Computed values

When tetragonal SrLa2AlN (space group P4/mmm) is calculated with r2SCAN+rVV10, the 2p orbital population per N atom (occupied states) is 4.1 and the occupied N 2p band centre relative to EF is -2.62 eV. We ran r2SCAN on rhombohedral CsK(BH4)2 (space group R-3m) and found that its 5p orbital population per Cs atom (occupied states) is 6.0, its VBM-referenced center of mass of the occupied Cs 5p partial DOS is -5.57 eV, its 3p orbital population per K atom (occupied states) is 6.0, its VBM-referenced center of mass of the occupied K 3p partial DOS is -10.80 eV, its 2p orbital population per B atom (occupied states) is 2.8 and its VBM-referenced center of mass of the occupied B 2p partial DOS is -0.47 eV. We ran r2SCAN on Mn2FeRuN4 (space group P1) and found that its 3d orbital population per Mn atom (occupied states) is 5.3, its occupied Mn 3d band centre relative to EF is -3.39 eV, its 3d orbital population per Fe atom (occupied states) is 6.3, its occupied Fe 3d band centre relative to EF is -3.34 eV, its 4d orbital population per Ru atom (occupied states) is 6.4 and its occupied Ru 4d band centre relative to EF is -3.75 eV. When triclinic C20H12Cl4N2O2 (space group P-1) is calculated with r2SCAN+rVV10, the 2p orbital population per N atom (occupied states) is 3.5, the VBM-referenced center of mass of the occupied N 2p partial DOS is -3.39 eV, the 3p orbital population per Cl atom (occupied states) is 5.0 and the VBM-referenced center of mass of the occupied Cl 3p partial DOS is -3.08 eV.